compound; case; functional; remark; ΔE_ads before reaction (negative if bound) [eV]; reaction energy ΔE, separated reactants → separated products [eV]; reaction energy ΔE, separated reactants → adsorbed products (before desorption) [eV]; E_des (product) [eV]
low-cristobalite SiO2(101) with 4.9 single silanol groups per square nanometre; "reaction O-Fe(C5H5)* + H2 → O-FeH* + CpH (co-reactant's ligand exchange; following O-H* + FeCp2 → O-Fe(C5H5)* + CpH; the grafted Fe is bonded to one O and one OH of the surface), 1.63 nm² simulation cell"; ωB97M-V//r²SCAN+rVV10; not checked against measurements; -0.05; 1.14; 0.50; 0.64